Calculated properties

[r²SCAN+rVV10] hydrogen-terminated silicon (100)-(2×1) with one hydrogen atom at each end of every dimer, band of the antisymmetric Si-Cl stretch of Cl bonded to Si (one mode per cell) at the reacting site after the step Si-H* + Si(nPr)Cl3 → Si-Si(nPr)Cl2* + HCl, supercell cross-section 1.2 nm² (remark: the product may have lower forms): mean length of the stretching bonds = 2.069 Å, Cartesian force constant between the bond's two atoms (along the bond) = 13.0 eV/Å²